rev-vdW-DF2//r2SCAN+rVV10 predicts that the etch step (*O)SiF3 + HCl(g) → *OH + SiClF3(g) (HCl breaking the last Si-O back bond) on α-cristobalite SiO2(101) with 4.9 single silanols per nm² (1.63 nm² cell) (remark: not checked against measurements) has an energy change on adsorption of the intact reactant (negative if bound) of -0.40 eV, a reaction energy from separated reactants to separated products of 0.42 eV, an E(adsorbed products) − E(separated reactants) of 0.15 eV and an E_des of the gaseous product of 0.27 eV.
HSE06-D3(BJ)//r2SCAN+rVV10 with a ωB97M-V cluster correction predicts that the etch step (*Si)2(*SiCl)SiCl + HCl(g) → (*Si)(*SiCl)SiCl2 + *SiH (HCl breaking the Si-Si back bond; biaxially strained by +2%) on Cl-terminated Si(100)-(2×1) (one Cl per dimer atom) (simulation box with 1.23 nm² in-plane area) (remark: not checked against measurements) has an energy change on adsorption of the intact reactant (negative if bound) of -0.14 eV and a product energy minus the sum of the isolated reactant energies of -0.04 eV.